Calculated properties

Mg₄Rh₅Zr (No. 123); r²SCAN; mean Bader charge (Mg) 1.58 e; mean Bader charge (Zr) 1.64 e; mean Bader charge (Rh) -1.59 e
NpS₄ScTl₂ (No. 10); r²SCAN+rVV10; mean Bader charge (Tl) 0.60 e; mean Bader charge (Sc) 1.86 e; mean Bader charge (Np) 1.86 e; mean Bader charge (S) -1.23 e
MnTeS2 (P2/m); r²SCAN+rVV10; mean Bader charge (Mn) 1.33 e; mean Bader charge (Te) 0.08 e; mean Bader charge (S) -0.70 e
AlBaIrZn₂ (No. 123); r²SCAN; mean Bader charge (Ba) 1.23 e; mean Bader charge (Ir) -2.74 e; mean Bader charge (Zn) 0.05 e; mean Bader charge (Al) 1.41 e
Sr2PtCu3Sb4 (P-4m2); r²SCAN; mean Bader charge (Sr) 1.43 e; mean Bader charge (Pt) -1.04 e; mean Bader charge (Cu) -0.14 e; mean Bader charge (Sb) -0.35 e
GaO₅PbTa (No. 15); r²SCAN; mean Bader charge (Pb) 1.49 e; mean Bader charge (Ga) 1.96 e; mean Bader charge (Ta) 3.06 e; mean Bader charge (O) -1.30 e
GeNiSr (No. 198); r²SCAN; mean Bader charge (Sr) 1.34 e; mean Bader charge (Ni) -0.65 e; mean Bader charge (Ge) -0.69 e
Cs₃O₅Os (No. 63); r²SCAN; mean Bader charge (Cs) 0.87 e; mean Bader charge (Os) 2.62 e; mean Bader charge (O) -1.05 e